Calculated properties

## tetradymite-type Sb2SeTe2, sheet, 2 layers thick
HSE06+D3(BJ) results
CBM depth below vacuum: 4.31 eV

## In2Sb4Se6Te3, sheet
HSE06@PBE results
CBM depth below vacuum: 5.02 eV